Formula  Symmetry  Functional  Remark  Result
δ-Ni2Al3  P-3m1  GGA-PBEsol  -  density of states within about 0.2 eV of the Fermi level 0.266 states/eV per atom
WS3  P4/ncc  GGA-PBEsol  -  density 4.822 g/cm³; mean distance to the nearest neighbour 2.195 Å; lattice constant a 5.790 Å; lattice constant c 11.51 Å; shortest distance from W to another atom 2.113 Å
InAlSb2  P-4m2  WC  without LO-TO splitting  top optical phonon 308 cm-1
InGa3Te4  P3m1  r²SCAN+D3(BJ)  -  lowest optical phonon at the zone centre (negative if imaginary) 17.00 cm⁻¹